Computed values

CsRbCd8P4Bi2 (space group C2/m, #12)
functional: PET-OMAD-S (machine-learned potential)
bulk modulus B: 37 GPa

Rh5Pt7 (space group C2/m), Pd substituting for Pt (next to 6 Pt and 6 Rh), 1 in 21
functional: PBEsol
ΔE_sub: 0.12 eV

TaWS3Se (space group Cm, #8), sheet, layer count 3
functional: r2SCAN+SOC
remark: doubtful
WF: 5.97 eV

ZnCrNiO4 (space group Imma, #74), F-on-O substitution (next to 1 Cr, 2 Ni and 1 Zn), 1/16 substitution
functional: r2SCAN
electronic density of states near the Fermi level (within about 0.4 eV): 0.331 states/eV per atom
spin polarisation near the Fermi level: 99.57 %
M_tot per cell: 17 μB
highest spin moment of any atom: 2.430 μB